rev-vdW-DF2 run on the reaction Co(iPr-amd)2* → Co(iPr-amd)* + iPr-amd* on Si-terminated CoSi2(111), iPr-amd: N,N'-diisopropylacetamidinate finished: Co-N bond length in the transition state (breaking bond) = 2.68 Å, magnitude of the imaginary frequency at the transition state in the rigid-slab approximation = 97 1/cm, q_Bader(ads) at the TS = -1.06 e, change in forward activation energy on including zero-point energy = 0.00 eV